atomic N adsorbed on Ru(0001) precovered with 1.3 dmpd per nm², 1.59 nm² cell, dmpd: 2,4-dimethylpentadienyl | rev-vdW-DF2 (remark: this method missed its lab check on clean surfaces; the clean surface's cell may differ in width) | change in adsorption energy from the clean surface (positive if weaker): -0.03 eV
Zn(C$_2$H$_5$)$_2$ on acac-precovered Mo(110) (2.3 acac/nm²), 1.75 nm² cell, acac: acetylacetonate | r2SCAN+rVV10//rev-vdW-DF2 (remark: the same calculation in rev-vdW-DF2 missed its lab check on clean surfaces; it may split as it lands; an adsorbed state may be short-lived; the layer has a lower arrangement that the search missed; the clean surface's cell may differ in width) | change in adsorption energy from the clean surface (positive if weaker): 0.37 eV